rev-vdW-DF2 predicts that H2O* + F* → HF* + OH* over Mo(110) at an F precoverage of 10.7 per nm² (simulation cell of 1.12 nm² in the surface plane) (remark: this method missed its lab check on clean surfaces' barriers; the layer rearranges into a higher form than its reference, and a lower one may exist; the layer has a lower arrangement that the search missed) has an activation barrier from the separately adsorbed reactants of 0.75 eV.

PBE0-D3(BJ) gives the gas-phase reaction Al(CH3CH(CH2)CH3)I2 → Al(CH3)I2 + CH3CHCH2 a magnitude of the transition state's imaginary frequency of 477 cm-1, a C-C distance in the transition state (breaking bond) of 2.127 Å, a Al-C distance in the transition state (breaking bond) of 1.984 Å and a Al-C distance in the transition state (forming bond) of 2.105 Å.

HSE06 on r2SCAN+rVV10 geometries gives an isolated slab with 6 metal-atom layers built from bulk ferroelectric Pca21 ZrO2 in the (100) orientation (polar direction c, strained +1.5% along both in-plane directions, no surface passivation) (remark: this method missed its lab check; it may have no barrier to the lower form; only metastable; the k-mesh can miss a band edge) an ionisation energy (from the bulk band edge, mean of both faces) of 8.44 eV.

HSE06 on r2SCAN+rVV10 geometries predicts that zinc blende AlN with compensating vacancies on 4.17% of the cation sites and compensating vacancies on 4.17% of the N sites (stress-free, Al46N46 cell) (remark: not checked against measurements) has a highest filled level relative to the wurtzite phase's (aligned at the anions) of 0.52 eV and a lowest empty level relative to the wurtzite phase's (aligned at the anions) of -0.65 eV.

HSE06+rVV10 on r2SCAN+rVV10 geometries gives one Au adatom on free-standing monolayer 1H-MoS2 carrying a columnar O double substitution of S (remark: the same calculation in r2SCAN+rVV10 missed its lab check) an energy relative to the free atom (at the transition state for passing through) of 4.21 eV and an energy relative to an adatom on the pristine sheet (at the transition state for passing through) of 5.01 eV.

r2SCAN ΔSCF on r2SCAN+rVV10 geometries predicts that a C atom (in C6H16NSi; bonded to 3 H and C; one of 4 alike) of reacted SiH3(NiPr2) (split into C6H16NSi (on Cu) and H (on Cu)) on pristine Cu(111) (surface coverage 1.14 nm⁻²) (remark: its lab check passed, but had no case like this; other products may be lower; the hole is probably overscreened in this small cell; a charge-transfer final state, so the main line may lie higher) has a core-level C 1s binding energy (from the Fermi level, calibrated to one measured line) of 285.36 eV.

B2GP-PLYP-D3(BJ)//ωB97X-D3(BJ) gives the gas-phase electron-impact dissociative ionization COBr + e⁻ → Br⁺ + CO + 2e⁻ (remark: not checked against measurements) a thermochemical threshold energy at 0 K of 11.59 eV.

rev-vdW-DF2 gives single K adatom on a freestanding 1T-HfS2 monolayer (remark: depends on the cell's size; not checked against measurements) a binding energy of the free neutral atom to the sheet (positive if bound) of 2.74 eV.

r2SCAN ΔSCF on r2SCAN+rVV10 geometries gives a surface Hf atom (bonded to 6 O, and to N of the adsorbate; 3.2 Å below the adsorbate-free surface's top heavy atom) beside intact adsorbed HNMe2 on amorphous HfO2 with 6.7 OH per nm² (coverage 0.84 per nm²) (remark: its lab check passed, but had no case like this; one small patch, and a learned potential made the glass; less sure for a transition metal in a compound) a core-level Hf 4f7/2 binding-energy shift (relative to the substrate's own line) of 0.19 eV, an initial-state part of the Hf 4f7/2 shift (relative to the substrate's own line) of 0.13 eV and a final-state (screening) part of the Hf 4f7/2 shift (relative to the substrate's own line) of 0.06 eV.

r2SCAN ΔSCF on r2SCAN+rVV10 geometries predicts that an N atom (bonded to 2 C and Ti; one of 3 alike) of gaseous (cyclopentadienyl)tris(dimethylamido)titanium (TiCp(NMe2)3) (isolated molecule) has a core-level N 1s binding energy (from the vacuum level, calibrated to one measured line) of 402.82 eV, a core-level N 1s binding-energy shift (relative to N bonded to 3 H in gaseous NH3) of -2.70 eV, an initial-state part of the N 1s shift (relative to N bonded to 3 H in gaseous NH3) of -0.16 eV and a final-state (screening) part of the N 1s shift (relative to N bonded to 3 H in gaseous NH3) of -2.54 eV.

DFT (r2SCAN) predicts that an O atom (bonded to 3 In at 2.05 to 2.12 Å) in amorphous In-Zn oxide (In:Zn = 1:1) (defect-free, quenched sample 4) (remark: such values missed their lab check; a learned potential made the glass) has a quadrupole coupling C_Q of ¹⁷O of 5.42 MHz and a field-gradient asymmetry η of 0.49.

a collision-limit estimate on CCSD(T)//PBE0-D3(BJ) gives the gas-phase reaction BCl2(NEtMe) → BCl(NEtMe) + Cl (remark: not checked against measurements) a log10 of an upper bound on the high-pressure rate constant in s⁻¹ (200 °C) of -37.4, a log10 of an upper bound on the high-pressure rate constant in s⁻¹ (300 °C) of -27.8 and a log10 of an upper bound on the high-pressure rate constant in s⁻¹ (400 °C) of -21.1.

HSE06 on r2SCAN geometries predicts that an In atom (bonded to 5 O at 2.05 to 2.21 Å) in a-In–Ga–Zn–O with cation ratio In:Ga:Zn = 2:1:1 (quenched, defect-free, sample ID 3) (remark: such values missed their lab check, which had only other elements; a learned potential made the glass) has a quadrupole coupling C_Q of ¹¹⁵In of 309 MHz.

r2SCAN+rVV10 on rescaled rev-vdW-DF2 geometries gives the Si-terminated CoSi2(111) surface with one Si atom at 6.1 Å depth replaced by Ti (remark: the same calculation in rev-vdW-DF2 missed its lab check on pure metals; the thin clean slab is slightly more stable with its upper planes slid) a substitution energy (Ti taken from solid Ti, Si returned to solid Si) of -0.04 eV.

transition-state theory on rev-vdW-DF2//r2SCAN+rVV10 (no better than guessing on published processes) gives the initial uptake of tricarbonyl(trimethylenemethane)ruthenium after the inhibitor butanethiol (100 Pa; a layer with a one-molecule gap in each cell wherever it stays) on bare (001) face of TiSi2 in the C54 structure versus a-SiO2 with an areal OH density of 4.1 nm⁻² (precursor supplied at 10 Pa) (remark: this method missed its lab check on sticking probabilities; first steps on ideal surfaces, not a film's selectivity; one patch of a glass that a learned potential made; the limits are for a further step that takes 1 s or no time; the reference surface relaxed to a lower form; the slab has a lower form; this approach missed its lab check on selectivity; uptake on TiSi2(001) is rough) a lower limit of log10 of the uptake rate on TiSi2(001) over that on SiO2 (150 °C) of -16.1, a lower limit of log10 of the uptake rate on TiSi2(001) over that on SiO2 (250 °C) of -13.4, a lower limit of log10 of the uptake rate on TiSi2(001) over that on SiO2 (350 °C) of -11.3, a upper limit of log10 of the uptake rate on TiSi2(001) over that on SiO2 (150 °C) of -10.0, a upper limit of log10 of the uptake rate on TiSi2(001) over that on SiO2 (250 °C) of -6.0 and a upper limit of log10 of the uptake rate on TiSi2(001) over that on SiO2 (350 °C) of -3.1.

CCSD(T)//ωB97X-D3(BJ) predicts that the gas-phase EI fragmentation BBrI + e⁻ → [BI]⁺ + Br + 2e⁻ (remark: not checked against measurements) has a thermochemical threshold energy at 0 K of 12.04 eV.

hybrid DFT (HSE06) predicts that an O vacancy in amorphous In-Zn oxide (In:Zn = 1:2) (156-atom sample no. 2) (remark: a learned potential made the glass; not checked against measurements; corrected for the glass's own relaxation) has a long-range migration barrier from the deepest site (charge +2) of 1.14 eV.

ωB97M-V//ωB97X-D3(BJ) gives the gas-phase dissociative ionization e⁻ + SeHCl → SeH + Cl⁺ + 2 e⁻ (remark: not checked against measurements) a thermochemical threshold energy at 0 K of 15.48 eV.

r2SCAN + Landauer transport gives Cu at the Σ = 9 (221)[1-10] symmetric tilt grain boundary in fcc Rh (taking the place of rhodium atoms, 1.15 solute atoms per square nanometre) (remark: this method missed its lab check on pure metals' clean boundaries; may not be converged) a specific resistance added to the clean boundary's of 0.048 fΩ m², a specific resistance of 0.452 fΩ m², a mean electron reflection probability of 50.5 % and a Landauer conductance per area of 1.117 ×10¹⁵ S/m².

RPBE//r2SCAN+rVV10 gives the reaction BH2* → BH* + H* (decomposition of an adsorbed fragment; the group's H moves to a surface Si atom that is three or more bonds from its site, and its B atom bonds to a surface Ge atom that is bonded to its site) at the two atoms of one dimer (Ge-BH2 and Ge-H) on Si(001)-(2×1), bare except at the reaction site (2.36 nm² slab cell) (remark: not checked against measurements; a state with two lone dangling bonds may have a lower, spin-polarized form; the surface rearranged as it relaxed) a reaction energy of 0.48 eV.

PBEsol (partly with r2SCAN force constants) + T-matrix and Boltzmann transport gives the Ta_{C} defect in 3C-silicon carbide (space group F-43m) (charge state +1, off-center Ta, free-carrier scattering neglected, defect concentration 1×10²⁰ cm⁻³) (remark: the same calculation in r2SCAN missed its lab check on dopants that give free carriers; the defect's scattering is probably a little low; from a small supercell, whose images affect the defect strongly) a mean phonon-defect scattering rate (2 THz) of 7.1 ns⁻¹, a mean phonon-defect scattering rate (3 THz) of 350 ns⁻¹, a mean phonon-defect scattering rate (4 THz) of 290 ns⁻¹, a mean phonon-defect scattering rate (6 THz) of 120 ns⁻¹, a mean phonon-defect scattering rate (8 THz) of 210 ns⁻¹ and a mean phonon-defect scattering rate (12 THz) of 180 ns⁻¹.

harmonic transition-state theory on optB88-vdW//rev-vdW-DF2 predicts that H atom transfer from adsorbed CH3CH2CHC to the Si-terminated NbSi2(10-12) surface, leaving CH3CHCHC* (remark: the same calculation in rev-vdW-DF2 missed its lab check on barriers) has a log10 of the forward rate constant in s⁻¹ (200 °C) of 2.9, a log10 of the forward rate constant in s⁻¹ (300 °C) of 4.7, a log10 of the forward rate constant in s⁻¹ (400 °C) of 5.9 and a log10 of the backward rate constant in s⁻¹ (300 °C, per site at unit coverages) of 2.8.

PBE0-D3(BJ) predicts that the gas-phase reaction WF2(OH)4 → WF(OH)4 + F has a W-F distance to the leaving ligand in the reactant of 1.893 Å, a total Wiberg-Mayer bond order to the leaving ligand of 0.67, a relaxed force constant of the bond that breaks of 316 N/m, a Bader charge on the leaving ligand in the reactant of -0.67 e and an electronic dissociation energy to unrelaxed fragments of 552 kJ/mol.

r2SCAN+rVV10 gives the band of the symmetric N-H stretch of weakly hydrogen-bonded NH2 bonded to Ga (6 modes per cell) on NH2/H-terminated GaN(10-10) (one NH2 on each surface Ga, one H on each surface N) (lateral cell size 1.0 nm²) a mean length of the stretching bonds of 1.019 Å, a Cartesian force constant between the bond's two atoms (along the bond) of 39.2 eV/Å² and a hydrogen-bond length from H to N of 2.25 Å.